formula	space group	system	theory	remark	calculated bandgap energy [eV]	experiment
MgCd2ZnS4	P3m1	-	LDA	-	1.26	-
PdNi4Zn5	P4/mmm	-	HSE06	-	0.00	-
LiZrNO	Pmmn	-	HSE06	-	2.93	-
ZrSSe	P3m1	+3% biaxial strain parallel to (0001)	HSE12s	-	1.51	ZrSSe (P-3m1): band gap = 1.46 eV (single crystal, n-type, approximate)
CdSnS2	C2/m	-1.2% biaxial strain parallel to (001)	HSE06	-	0.37	-
Ga4Al2As3P3	P3m1	-	HISS	-	2.19	-
PbBrI	R-3m	-	LAK	-	2.43	-
CsAlSeS	Ama2	+1% strain along [001], no Poisson relaxation	PBEsol	-	2.99	-
Sr4CuAu	P4/mmm	-	HSE06	-	0.00	-
HfZrS4	P2/m	-2.4% biaxial strain in the (001) plane	HSE06+D3(BJ)	-	1.42	-
stannite Ag2CdGeSe4	I-42m	-	PBE0	-	1.51	-
2H-MoTe2	P63/mmc	under +4.5% shear between [1-100] and [0001]	HSEsol	-	1.15	unstrained MoTe2 (2H, P63/mmc): band gap = 1.0 eV
Ag3SbO4	P-43n	+2% strain applied along the [110] axis	BEEF-vdW	-	0.00	-
CsRb2MgBr5	Immm	-	PBEsol	-	3.78	-
cinnabar-phase CdTe	-	-	HSE06	-	0.87	CdTe (F-43m): band gap = 1.44 eV (298 K)
Ta4AgPd5	Cmmm	-	PBEsol	-	0.00	-
B1 MgTe	-	-	r²SCANh	-	1.40	MgTe (phase not stated): band gap = 3.49 eV
SrNi2Si	R-3m	-	PBEsol+DMFT	-	0.00	-
Ag3Au5	Amm2	-	M11-L	-	0.00	-
Cd6S5Se	P-3m1	-	WC	-	0.00	-
W2AlC	P63/mmc	(10-10) in-plane biaxial strain of -2.25%, no out-of-plane cell relaxation	r2SCAN	-	0.00	-
LaAu2Cd2	I4/mmm	on the lattice of LaAu2Ag2	PBEsol+SOC	-	0.00	-
Cd2MnO3	P63mc	-	HSE06	not the ground state	0.00	-
GeC2N4	Pn-3m	-	GLLB-SC	-	7.38	-
ZrSi2Ge3	P3m1	-	LAK	-	0.24	-
NbTiSi	P-62m	-	HSE06	-	0.00	-
InGa6N7	R3m	-	revPBE0+SOC	-	2.58	-
Ge2BiGaTe5	Cm	-	HSE06	-	0.77	-
Al5N3As2	R3m	in the Ga5N3As2 lattice	HSE06	-	0.00	-
SnPb5Si4Ge2	Cm	-	HSE06	-	0.00	-
Sc3MgIn2	P4/mmm	-	PBEsol	-	0.00	-
TiN	-	+1% biaxial strain parallel to (001)	r2SCAN	-	0.00	unstrained TiN (rock-salt (B1), Fm-3m): band gap = 0 eV (a metal, no gap)